## 1T-SnSSe, +2% (0001) biaxial strain
PBE+D3(BJ) results
B0: 33 GPa

## H-phase Ti₂CS, under 5 GPa pressure
PBEsol results
basal-plane resistivity due to electron-phonon scattering at 300 K: 12.72 uOhm cm
phonon-limited electrical resistivity ρc at 300 K: 15.04 uOhm cm
electron-phonon mass enhancement parameter λ: 0.112
electronic mean free path ℓ at 300 K: 22.12 nm
expt.: Ti2CS (211 MAX phase, P63/mmc) at ambient pressure: resistivity = 52 μΩ cm (300 K)

## SrAs₂O₆ (P3̄1m, trigonal)
PET-OMAD-S (machine-learned potential) results
isotropic shear modulus μ (Hill approximation): 57.54 GPa
Young's modulus E in the Hill approximation: 147.7 GPa
elastic stiffness constant C11: 265.8 GPa
elastic stiffness constant C12: 106.0 GPa
elastic stiffness constant C13: 55.55 GPa
elastic stiffness constant C33: 135.0 GPa

## TaHfCN (P3m1, trigonal)
PW91 results
mean atomic volume: 11.5 Å³ per atom